First-principles data

Calculations on W self-diffusion along the Σ13 (431)[-111] symmetric tilt grain boundary in bcc W with RPBE (remark: the same calculation in r2SCAN missed its lab check) yield a V_W migration barrier along [-111] of 0.89 eV, a V_W migration barrier along [2-57] of 0.89 eV, a self-interstitial migration barrier along [-111] (W) of 0.62 eV and a self-interstitial migration barrier along [2-57] (W) of 0.62 eV.